Computed values

| Compound | System | Theory | Remark | s-channel spin population in the atom's projector augmented-wave sphere [electrons] | Spin-up minus spin-down p occupancy of the atom's PAW sphere [electrons] | d contribution to the atomic spin moment inside the PAW sphere [electrons] |
|---|---|---|---|---|---|---|
| amorphous InGaZnO4 of low density (5.53 g/cm³) | In atom (neighbours O at 2.07, 2.08, 2.09, 2.23, 2.27 and 2.49 Å; nearest metal Zn at 3.05 Å; 4.7 Å from the defect) at an O vacancy (charge +1; the missing O was bonded to 1 In, 1 Ga and 2 Zn; nearest metals Ga at 1.8 Å, Zn at 2.0 Å, In at 2.3 Å, Zn at 2.6 Å and Ga at 3.5 Å) | HSE06 on r²SCAN geometries | a learned potential made the glass; this form is never the stable one in HSE06 | 0.003 | 0.002 | 0.001 |